[LC-ωPBE-D3(BJ)/SMD//B3LYP-D4] aqueous-phase scission of the silicon–oxygen bond in Si(OH)2F-OSiH3 (a molecular model for SiO2) by the OH⁻ ion, no further explicit waters, etchant at 1 mol/L, associative path (remark: this method missed its lab check; the change with temperature is unreliable; with so few waters the separated reactants lie too high, so the etchant seems too reactive): log10 of the Eyring rate per bond in s⁻¹ (80 °C, 1 mol/L of etchant) = 4.2